First-principles data

## SnCs2Cl2I2 in I4/mmm, #139, +1.6% biaxial strain in the (100) plane, other dimensions held
DFT (LDA) results
remark: without LO-TO splitting
highest phonon wavenumber at q = 0 (without LO–TO splitting): 116 cm⁻¹

## Hf3MgN4 in Pm-3m, #221
DFT (LDA) results
remark: without LO-TO splitting
highest phonon wavenumber at q = 0 (without LO–TO splitting): 562 cm⁻¹

## K2LaBiS4 in P2/m
DFT-r2SCAN results
remark: without LO-TO splitting
highest phonon wavenumber at q = 0 (without LO–TO splitting): 259 cm⁻¹

## Nb2SrPb3O9 in P-3m1, #164, on the lattice of Ba3SrNb2O9
DFT-PBEsol results
remark: without LO-TO splitting
highest phonon wavenumber at q = 0 (without LO–TO splitting): 852 cm⁻¹

## HfLi2P2 in P-3m1, #164
DFT-PBEsol results
remark: without LO-TO splitting
highest phonon wavenumber at q = 0 (without LO–TO splitting): 441 cm⁻¹

## Sc2O2S in P-3m1, #164
PET-OMat-S+D3(BJ) (machine-learned potential) results
remark: without LO-TO splitting
highest phonon wavenumber at q = 0 (without LO–TO splitting): 499 cm⁻¹

## Zr2S in P-3m1, #164
DFT (LDA) results
remark: without LO-TO splitting
highest phonon wavenumber at q = 0 (without LO–TO splitting): 385 cm⁻¹

## MgTeO4 in I-4, #82, on the lattice of MgSeO4
SevenNet-0 (machine-learned potential) results
remark: without LO-TO splitting
highest phonon wavenumber at q = 0 (without LO–TO splitting): 798 cm⁻¹